{"compound": "isolated slab with 5 metal-atom layers built from bulk ferroelectric Pca21 ZrO₂ in the (001) orientation", "system": "uncapped clean surfaces, c-axis polar, sides named for the polarization inherited from the bulk on cutting", "method": "r2SCAN+rVV10", "remark": "not checked against measurements; the film left that phase as it relaxed, and what it became depends on the search", "spacing between cation layers 1 and 2 (counted from the polarization's positive face) [Å]": 2.666, "spacing between cation layers 2 and 3 (counted from the polarization's positive face) [Å]": 2.662, "spacing between cation layers 3 and 4 (counted from the polarization's positive face) [Å]": 2.661, "spacing between cation layers 4 and 5 (counted from the polarization's positive face) [Å]": 2.564}
{"compound": "free-standing (110) slab of nonpolar orthorhombic (Pbcn) HfO₂ with 4 cation layers", "system": "reference cell for hkl: 4.9 × 5.7 × 5.2 Å, adsorbate loading per face: 3 H₂O per 39 Å²", "method": "r2SCAN+rVV10", "remark": "not checked against measurements", "spacing between cation layers 1 and 2 (counted from the surface, mean of both faces) [Å]": 3.713, "spacing between cation layers 2 and 3 (counted from the surface, mean of both faces) [Å]": 3.722}